Calculated properties

Formula & Space group & Case & Method & Remark & Result \\
\hline
SiMe3Cl adsorbed on bare Cu(110) & - & coverage 0.93 per nm², intact & r²SCAN+rVV10 & - & adsorption-induced deformation energy of the surface 0.02 eV; energy cost of distorting the adsorbate from its free geometry to its adsorbed geometry 0.03 eV; interaction energy between the distorted adsorbate and distorted surface -0.79 eV; ΔE$_{c}$,nl on adsorption (nonlocal dispersion term) -0.39 eV \\
rhombohedral LaAlO3 & R-3c & interstitial vanadium (V, which isn't a vacancy), in the lowest form on its migration path & DFT (r2SCAN) & rough, as the host's stress is far from linear; a rival form or path lies close; the supercell may bias an open shell's anisotropy; not checked against measurements & algebraically smallest eigenvalue of P$_{ij}$, the elastic dipole tensor, in the +2 charge state with E$_{F}$ at the valence-band edge (positive if the crystal expands) 17.5 eV; median eigenvalue of P$_{ij}$ for q = +2 and E$_{F}$ = E$_{v}$ (positive = lattice expansion) 19.7 eV; maximum eigenvalue of the elastic dipole tensor P$_{ij}$ for q = +2 and E$_{F}$ = E$_{VBM}$ (positive = expansive) 34.9 eV \\
layered hexagonal (held flat) AlN with Zn on 16.7% of the cation sites and Si on 16.7% of the cation sites & - & clamped to the wurtzite phase's (0001) plane at -2% biaxial strain, one quasi-random Al32Zn8Si8N48 cell & DFT (r2SCAN) & not checked against measurements & a-axis length 3.040 Å; unit-cell parameter c 4.990 Å \\
Ga-Zn-O in the amorphous phase (Ga:Zn at. ratio 1:2) & - & Zn atom (neighbours O at 1.94, 1.96, 2.05 and 2.14 Å; nearest metal Ga at 2.89 Å; 5.11 Å from the defect) at an O vacancy with one H 2.9 Å away (charge 0; as H on metal; the missing O was bonded to 1 Ga and 3 Zn; the metals nearest to the vacant site are Zn at 1.7 Å, Zn at 1.9 Å, Ga at 3.4 Å, Zn at 3.4 Å and Ga at 3.6 Å) & DFT (r2SCAN) & not checked against measurements; a learned potential made the glass; the isotropic part lacks core polarization; this form is never the stable one in HSE06 & contact hyperfine coupling to the Zn-67 nucleus 8.5 MHz; zinc-67 principal hyperfine parameter A of smallest magnitude 8.2 MHz; ⁶⁷Zn hyperfine coupling A$_{yy}$ (intermediate-magnitude principal value) 8.3 MHz; ⁶⁷Zn hyperfine coupling A$_{zz}$ (largest-magnitude principal value) 8.9 MHz \\